First-principles data

[r2SCAN] Ca2PdNbO6 (P21/m), at 300 K: frequency below which heat is carried in 100 nm grains (50%) = 88 cm-1, frequency below which heat is carried in 100 nm grains (90%) = 287 cm-1
[r2SCAN] Ca1 P2 Sr1 Zn1 (Cmc21, #36), at 600 K: frequency below which heat is carried in 100 nm grains (50%) = 57 cm-1, frequency below which heat is carried in 100 nm grains (90%) = 174 cm-1
[r2SCAN] Ag1 O8 Sc1 Se2 (C2/m, #12), at 300 K: frequency below which heat is carried in 100 nm grains (50%) = 99 cm-1, frequency below which heat is carried in 100 nm grains (90%) = 377 cm-1
[r2SCAN] half-Heusler TaRuSb, at 600 K: frequency below which heat is carried in 100 nm grains (50%) = 93 cm-1, frequency below which heat is carried in 100 nm grains (90%) = 165 cm-1
[r²SCAN+U] Co1 K1 O2 (P4/nmm, #129), at 600 K: frequency below which heat is carried in 100 nm grains (50%) = 88 cm-1, frequency below which heat is carried in 100 nm grains (90%) = 388 cm-1
[r²SCAN+rVV10] Cu2 Mo1 Se4 (P-42m, #111), at 600 K: frequency below which heat is carried in 100 nm grains (50%) = 46 cm-1, frequency below which heat is carried in 100 nm grains (90%) = 98 cm-1
[r²SCAN+U] double perovskite Tb2NiMnO6, at 600 K: frequency below which heat is carried in 100 nm grains (50%) = 72 cm-1, frequency below which heat is carried in 100 nm grains (90%) = 260 cm-1
[r²SCAN+U] Mn1 O6 Sb1 Sr2 (I4/m, #87), at 300 K: frequency below which heat is carried in 100 nm grains (50%) = 91 cm-1, frequency below which heat is carried in 100 nm grains (90%) = 350 cm-1
[r²SCAN+U] Co4 O8 Zn1 (C2/m, #12), at 300 K: frequency below which heat is carried in 100 nm grains (50%) = 184 cm-1, frequency below which heat is carried in 100 nm grains (90%) = 371 cm-1
[r²SCAN+rVV10] Sc2 Sn1 Te4 (C2/m, #12), at 300 K: frequency below which heat is carried in 100 nm grains (50%) = 41 cm-1, frequency below which heat is carried in 100 nm grains (90%) = 99 cm-1
[r2SCAN] monocelsian (barium aluminosilicate), at 300 K: frequency below which heat is carried in 100 nm grains (50%) = 82 cm-1, frequency below which heat is carried in 100 nm grains (90%) = 448 cm-1
[r²SCAN+rVV10] Al1 Cu1 P2 S6 (R3, #146), at 300 K: frequency below which heat is carried in 100 nm grains (50%) = 61 cm-1, frequency below which heat is carried in 100 nm grains (90%) = 109 cm-1
[r²SCAN+U] BaFe2O4 (barium monoferrite) (Cmc21, #36), at 300 K: frequency below which heat is carried in 100 nm grains (50%) = 47 cm-1, frequency below which heat is carried in 100 nm grains (90%) = 196 cm-1
[r²SCAN+U] Ba1 Dy1 Fe4 O7 (P1, #1), at 300 K: frequency below which heat is carried in 100 nm grains (50%) = 49 cm-1, frequency below which heat is carried in 100 nm grains (90%) = 232 cm-1
[r2SCAN] Al1 Co4 Cu1 Se8 (F-43m, #216), at 600 K: frequency below which heat is carried in 100 nm grains (50%) = 62 cm-1, frequency below which heat is carried in 100 nm grains (90%) = 129 cm-1
[r2SCAN] Zn2SnSiAs4 (I-42m), at 600 K: frequency below which heat is carried in 100 nm grains (50%) = 59 cm-1, frequency below which heat is carried in 100 nm grains (90%) = 138 cm-1